- Pr5Si4 in P41212, no spin: r²SCAN (remark: 4f moments left out) net magnetic moment 0.00 μB/atom
- ordered GaTe₀.₂₅Se₀.₇₅ in P6₃mc: r²SCAN+D4 net magnetic moment 0.00 μB/atom
- Y-Ni-In-Sn compound Y₂NiIn₂Sn₄ in Cmmm: r²SCAN net magnetic moment 0.00 μB/atom
- LiSn4S8 in R-3m: r²SCAN+rVV10 net magnetic moment 0.00 μB/atom